Crystal & Space group & Case & Functional & Remark & Surface energy per unit area [J/m²] \\
\hline
LiS$_{2}$Sn & R$\bar{3}$m, no. 166 & (10$\bar{1}$0) slab, film 8.7 angstroms in thickness & optPBE-vdW & doubtful: it includes the strain energy of another functional's geometry & 0.44 \\